Task: estimate the r2SCAN+rVV10 result for Cr2Sn2S5 in #7.
Answer: net magnetic moment 0.0 μB per atom